Calculated properties

BiS3Sb, atomically thin sheet
functional: LDA
calculated band gap: 0.72 eV

O6Si2Ti [C222, #21]
functional: rigid-ion Morse (force field)
volume: 15.5 Å³ per atom